According to DFT (r2SCAN), Cu1 P1 Ru1 (space group #216) has a near-Fermi-level density of states (DOS, window half-width ≈ 0.2 eV) of 0.463 states/eV per atom, a Fermi-surface average of vF of 6.480 10⁵ m/s, a polycrystalline shear modulus in the Voigt-Reuss-Hill approximation of 67.29 GPa, a polycrystalline Young's modulus (Hill) of 181.8 GPa, an elastic modulus C11 of 295.4 GPa and an elastic modulus C12 of 157.9 GPa. At the DFT (r2SCAN) level, Na4SiCN4 (space group C2/m) shows an average Na-site bond length (first coordination sphere) of 2.566 Å. At the DFT (r2SCAN) level, S1 Sc3 Se2 (space group #71) (uniaxial [001] strain of +2%) shows a near-Fermi-level density of states (DOS, window half-width ≈ 0.2 eV) of 0.521 states/eV per atom, an energy relative to the unstrained structure of 2.397 meV atom⁻¹ and an axial stress under uniaxial loading (tensile positive) of 2.012 GPa. According to DFT (r2SCAN), C2 K2 Mg1 O6 (space group #166) has a mean atomic volume of 11.9 Å3/atom. According to mBEEF, Ba2 Ca1 Ru1 Se6 (space group #87) has a max. atomic spin moment ms of 0.000 Bohr magnetons. According to EAM (force field), Al5 W1 (space group #155) (ε = +3.6% along [1-100], all other strain components zero) (remark: doubtful: it relaxed to a cell whose proportions differ from the given one's by over 8%) has a lowest zone-center optical phonon frequency (negative if imaginary) of 39.96 cm⁻¹. At the CHGNet 0.3.0 (machine-learned potential) level, In4 S4 Se1 Te1 (space group #44) shows a mean atomic volume of 32.6 Å3/atom. According to GAM, Ag1 Cs4 O2 Rb1 Te1 (space group #123) (remark: doubtful) has a static k value of 10.3. At the DFT (PBEsol) level, Cu2 Ga2 Mg1 Ti1 (space group #164) shows a near-Fermi-level density of states (DOS, window half-width ≈ 0.2 eV) of 0.333 states/eV per atom, a polycrystalline shear modulus in the Voigt-Reuss-Hill approximation of 58.33 GPa, a polycrystalline Young's modulus (Hill) of 145.4 GPa, an elastic modulus C11 of 238.0 GPa, an elastic modulus C12 of 82.44 GPa and an elastic modulus C13 of 36.22 GPa. At the DFT (r2SCAN) level, Cu2 La1 Y1 (space group #225) shows a crystallographic density Dx of 6.511 g cm⁻³, a nearest-neighbor distance averaged over all atoms of 3.086 Å, a cell length a of 7.127 Å and a mean distance between the copper site and the 8 closest atoms of 3.086 Å. At the DFT (PBEsol) level, Ga1 In1 Li2 S4 (space group #82) shows an incompressibility of 43 GPa. At the hybrid DFT (HSE06) level, S1 Se1 Sr6 Te4 (space group #12) shows a ΔHf of -2.03 eV atom⁻¹. In experiments on CaF2 (Fm-3m), the exciton binding energy is 1 eV (single crystal, from exciton peak to conduction band bottom, spectra accuracy about 0.6 eV, X-ray emission/quantum yield spectra) and the refractive index is 1.41 (3-5 um infrared band). At the HSE06+BSE level, calcium difluoride (space group #136) shows a binding energy of the lowest Q = 0 exciton of 1.767 eV and a refractive index at λ = 589 nm from the Bethe–Salpeter equation of 1.522. According to r2SCAN+SOC, Pb2 Se1 Sn2 Te3 (space group #160) has a mean atomic volume of 32.6 Å3/atom. At the DFT (r2SCAN) level, As2 Pd2 Sr1 (space group #139) (remark: without LO-TO splitting) shows a highest optical phonon frequency at Γ of 198 cm⁻¹. At the SevenNet-l3i5 (machine-learned potential) level, Au2 Ca2 P1 Sb1 (space group #156) (pressurized to 3 GPa) (remark: without LO-TO splitting) shows a highest optical phonon frequency at Γ of 197 cm⁻¹. According to PET-OMat-S (machine-learned potential), Mg1 N1 Sc2 (space group #194) has a mean atomic volume of 17.9 Å3/atom. At the v2-sregTM level, ordered Si0.5Ge0.125Sn0.375 (space group #35) ((001) in-plane biaxial strain of +4.5%) shows a near-Fermi-level density of states (DOS, window half-width ≈ 0.2 eV) of 0.041 states/eV per atom. According to hybrid DFT (HSE06), Se2 Tb1 Tl1 (space group #166) (remark: doubtful) has a calculated bandgap of 1.75 eV. At the BEEF-vdW level, Cu1 Ni2 Sn1 (space group #194) shows a calculated bandgap of 0.00 eV. At the PET-OMat-S (machine-learned potential) level, Nb6Pt3Cu2Ni (space group C2/m) shows an incompressibility of 187 GPa. According to DFT (r2SCAN), F2 Fe1 O2 Sr2 (space group #139) has a cell length a of 4.000 Å, a c-axis length of 12.87 Å, a crystallographic density Dx of 4.855 g cm⁻³, a nearest-neighbor distance averaged over all atoms of 2.273 Å, a shortest F–neighbor distance in the first coordination shell of 2.478 Å and a distance from F to its farthest first-shell neighbor of 2.828 Å. At the DFT (PBEsol) level, ordered SrMg0.5Zn0.5 (space group #99) (remark: without LO-TO splitting) shows a highest optical phonon frequency at Γ of 195 cm⁻¹. According to r2SCAN+rVV10, Mg1 Se3 Te2 Zn4 (space group #160) has a mean atomic volume of 25.5 Å3/atom. According to rVV10, Pt1 S1 Se5 Sn2 (space group #156) has an incompressibility of 41 GPa. At the hybrid DFT (HSE06) level, AlBN2 (space group P3m1) (+1% biaxial strain in the (0001) plane) shows a calculated minimum direct band gap of 6.377 eV. According to SevenNet-l3i5 (machine-learned potential), Cu1 Sn1 Zr2 (space group #123) has a polycrystalline shear modulus in the Voigt-Reuss-Hill approximation of 34.50 GPa, a polycrystalline Young's modulus (Hill) of 93.32 GPa, an elastic modulus C11 of 141.8 GPa, an elastic modulus C12 of 72.55 GPa, an elastic modulus C13 of 97.38 GPa and an elastic modulus C33 of 133.4 GPa. According to PET-OMat-S (machine-learned potential), RbLiCdS2 (space group I-4m2) has a ΔHf of -1.06 eV atom⁻¹. According to DFT (r2SCAN), Ag1 Pt1 Ti4 (space group #65) has a near-Fermi-level density of states (DOS, window half-width ≈ 0.2 eV) of 0.745 states/eV per atom. According to rVV10, Ga4 S2 Se1 Te1 (space group #8) ((100) in-plane biaxial strain of +2%) has a mean atomic volume of 26.7 Å3/atom. At the DFT (r2SCAN) level, ordered Mg0.25Zn0.75O (space group #166) (pressurized to 8 GPa) shows a cell length a of 2.971 Å, a c-axis length of 29.10 Å, a crystallographic density Dx of 6.368 g cm⁻³, a nearest-neighbor distance averaged over all atoms of 2.094 Å, a shortest Zn–neighbor distance in the first coordination shell of 2.108 Å and a distance from Zn to its farthest first-shell neighbor of 2.117 Å. According to hybrid DFT (HSE06), Cd4ZnSTe4 (space group R3m) has a calculated bandgap of 1.17 eV.